{"formula": "an isolated pair of neutral Si and Ti atoms", "case": "lowest electronic state found, classical scattering by the repulsive part of the potential, by centre-of-mass energy", "xc": "scalar-relativistic PBE0", "remark": "not checked against measurements", "MTCS at 100 eV [Å²]": 3.16, "MTCS at 300 eV [Å²]": 1.83, "MTCS at 1000 eV [Å²]": 0.807, "MTCS at 3000 eV [Å²]": 0.359}